Calculated properties

When calcium oxide (CaO) (under +1.8% shear between [110] and [001]) is calculated with r²SCAN-L, the energy relative to the unstrained cell is 1.086 meV/atom and the shear stress is 1.433 GPa.
When orthorhombic perovskite LaGaO3 (ε_biax = +1.5% in the (001) plane) is calculated with PBEsol, the energy relative to the unstrained cell is 4.074 meV/atom and the mean in-plane stress, positive in tension is 3.614 GPa.
When LaInTe2 [R3m] (-2% uniaxial strain along [11-20]) is calculated with LDA, the energy relative to the unstrained cell is 1.286 meV/atom and the uniaxial stress, positive in tension is -0.587 GPa.
We ran PET-OMAD-S (machine-learned potential) on B2 VRu (ε_biax = -2% in the (111) plane) and found that its energy relative to the unstrained cell is 13.53 meV/atom and its mean in-plane stress, positive in tension is -8.392 GPa.
We ran PET-MAD-S 1.6 (machine-learned potential) on InBN2 [P-4m2, no. 115] ((110) in-plane biaxial strain of +1.5%, no out-of-plane cell relaxation) and found that its energy relative to the unstrained cell is 7.220 meV/atom and its mean in-plane stress, positive in tension is 7.494 GPa.
When lithium bismuth sulfide (LiBiS2) [R-3m, no. 166] (ε_biax = +1.5% in the (0001) plane) is calculated with r²SCAN+D4, the energy relative to the unstrained cell is 3.219 meV/atom and the mean in-plane stress, positive in tension is 1.655 GPa.
We ran r²SCAN+rVV10 on gold aluminum sulfide (AuAlS2) [P2/c, no. 13] (uniaxially strained by +2.25% along [001], zero transverse strain) and found that its energy relative to the unstrained cell is 4.087 meV/atom and its uniaxial stress, positive in tension is 3.058 GPa.
When GeSi5 [I-4m2, no. 119] (under uniaxial strain of -1.6% in the [001] direction) is calculated with rev-vdW-DF2, the energy relative to the unstrained cell is 1.919 meV/atom and the uniaxial stress, positive in tension is -1.809 GPa.
We ran HSE06 on calcium tin sulfide (CaSnS2) [P4/mmm, no. 123] ((001) in-plane biaxial strain of +3%, no out-of-plane cell relaxation) and found that its energy relative to the unstrained cell is 18.43 meV/atom and its mean in-plane stress, positive in tension is 3.868 GPa.
When Sn4STe3 [R-3m, no. 166] (uniaxially strained by +2% along [11-20], zero transverse strain) is calculated with r2SCAN, the energy relative to the unstrained cell is 2.826 meV/atom and the uniaxial stress, positive in tension is 1.506 GPa.
When barium tantalum oxide (BaTa2O6) [P-31m, no. 162] ((0001) in-plane biaxial strain of +1.6%, no out-of-plane cell relaxation) is calculated with PET-OMat-S (machine-learned potential), the energy relative to the unstrained cell is 7.779 meV/atom and the mean in-plane stress, positive in tension is 4.695 GPa.
We ran r2SCAN on rubidium scandium oxide (RbScO2) [P6_3/mmc, no. 194] (under uniaxial strain of -1% in the [1-100] direction) and found that its energy relative to the unstrained cell is 0.932 meV/atom and its uniaxial stress, positive in tension is -2.054 GPa.